First-principles data

| crystal | case | functional | remark | result |
|---|---|---|---|---|
| hydroxylated monoclinic HfO2(001), with 7.6 bridging OH per nm² | reaction O-H* + O-AlMe(OiPr)* → (O)2Al(OiPr)* + CH4 (later ligand exchange; following O-H* + AlMe2(OiPr) → O-AlMe(OiPr)* + CH4; the grafted Al is bonded to two O and one OH of the surface), 1.06 nm² cell | HSE06-D3(BJ)//r2SCAN+rVV10 | - | calculated gap of the thin slab with its surface states (before the step) 5.29 eV; highest occupied level of the slab (before the step, relative to vacuum) -7.13 eV; lowest unoccupied level of the slab (before the step, relative to vacuum) -1.83 eV; calculated gap of the thin slab with its surface states (at the transition state) 5.90 eV; calculated gap of the thin slab with its surface states (after the step, with any gaseous product gone) 5.91 eV; highest occupied level of the slab (after the step, with any gaseous product gone, relative to vacuum) -7.34 eV |
| dimerized Si(100)-(2×1) with one terminal Si-H bond per dimer atom | etch step (*Si)2(*SiH)CH + H2O2(g) → (*Si)(*SiH)CH(OH) + *Si(OH) (H2O2 breaking the C-Si back bond; C in place of the reacting Si atom), 1.18 nm² cell | HSE06-D3(BJ)//r2SCAN+rVV10 | its k-points omit Γ, so the gap may be too wide | calculated gap of the thin slab with its surface states (before the step) 2.08 eV; highest occupied level of the slab (before the step, relative to vacuum) -5.43 eV; lowest unoccupied level of the slab (before the step, relative to vacuum) -3.35 eV; calculated gap of the thin slab with its surface states (after the step, with any gaseous product gone) 2.28 eV; highest occupied level of the slab (after the step, with any gaseous product gone, relative to vacuum) -5.26 eV; lowest unoccupied level of the slab (after the step, with any gaseous product gone, relative to vacuum) -2.98 eV |